{"formula": "triclinic AgAlHBr₃", "sg": "P1", "xc": "PET-MAD-S 1.6 (machine-learned potential)", "bulk elastic modulus [GPa]": 7}
{"formula": "LaAgZn2", "sg": "Fm-3m", "xc": "HSE12", "bulk elastic modulus [GPa]": 63}
{"formula": "CdZr3O", "sg": "Cmcm", "xc": "GGA-PBEsol", "bulk elastic modulus [GPa]": 133}
{"formula": "hexagonal Ca₃Ag₃BiP₂", "sg": "P6̄", "xc": "GGA-PBEsol", "bulk elastic modulus [GPa]": 67}
{"formula": "rhombohedral YGaCO", "sg": "R3̄m", "case": "fixed YAlCO cell", "xc": "r²SCAN", "bulk elastic modulus [GPa]": 175}
{"formula": "monoclinic Ti₄B₂SnPb", "sg": "P2/m", "xc": "MACE-MPA-0 (machine-learned potential)", "bulk elastic modulus [GPa]": 104}
{"formula": "trigonal IrSeF", "sg": "P3m1", "xc": "rev-vdW-DF2", "bulk elastic modulus [GPa]": 58}
{"formula": "cubic Ti₇Co", "sg": "Im3̄m", "xc": "PET-OMat-S (machine-learned potential)", "bulk elastic modulus [GPa]": 109}
{"formula": "monoclinic Mn₃Fe₄Co", "sg": "P2/m", "xc": "MACE-MPA-0 (machine-learned potential)", "bulk elastic modulus [GPa]": 119}
{"formula": "tetragonal TaNi₇", "sg": "I4/mmm", "xc": "EAM (force field)", "bulk elastic modulus [GPa]": 196}
{"formula": "cubic Cs₂NaAsF₆", "sg": "Fm3̄m", "xc": "PET-MAD-S 1.6 (machine-learned potential)", "bulk elastic modulus [GPa]": 40}
{"formula": "CoAg3Al3", "sg": "R3m", "xc": "PET-OMat-S (machine-learned potential)", "bulk elastic modulus [GPa]": 96}